Computed values

formula; system; theory; remark; result
Si(110), with one H on each top Si atom; etch step H2O2(g) → H2O (near the surface, with no covalent bond to it) + O (on the site's own Si and its neighbour Si), with the surface's Si-Si (the named bond) parted (the first reaction of H2O2 near the Si-Si chain bond of (*Si)(*SiH)2SiH), 1.25 nm² cell; rev-vdW-DF2//r²SCAN+rVV10; "r2SCAN+rVV10 missed its lab check on barriers; another bond may react more easily"; "activation barrier (from the adsorbed state) 0.61 eV; transition-state energy (relative to the separated reactants) 0.43 eV; reverse barrier 4.94 eV; overall barrier (largest rise from any state to a later one) 0.61 eV"
amorphous HfSiO4 network; reaction Hf-O + H2S → Hf-SH + H-O of one molecule with one Hf-O bond, at one 2.02 Å bond picked as typical, with the attacked Hf bonded to 6 O, and the leaving O to 3 Hf at angles of 113° and 147° to the bond; rev-vdW-DF2 on r²SCAN+rVV10 geometries; "barely checked against measurements; a learned potential made the glass; other bonds change too; probably about 0.2 eV too low, to judge by coupled cluster on molecules; the search is unsure in glasses with a metal; includes the molecule's move from another atom, where it may react more easily; the attacked bond doesn't fully break"; activation barrier (from the molecule's lowest state beside the bond) 0.96 eV
F/Ge(110) at a coverage of one F on every top-layer Ge atom; etch step (*Ge)(*GeF)2GeF + H2O(g) → (*Ge)(*GeF)GeF(OH) + *GeHF (H2O breaking the Ge-Ge chain bond), 1.36 nm² cell; RPBE//r²SCAN+rVV10; r2SCAN+rVV10 missed its lab check on barriers; "activation barrier (from the adsorbed state) 2.00 eV; transition-state energy (relative to the separated reactants) 1.88 eV; reverse barrier 0.61 eV"
unpassivated Cu(111) surface; "reaction C5H5* → C5H4* + H* (ligand's decomposition on a metal; following CpH → C5H5* + H), 0.88 nm² cell"; rev-vdW-DF2//r²SCAN+rVV10; -; "activation barrier 1.87 eV; reverse barrier 0.71 eV"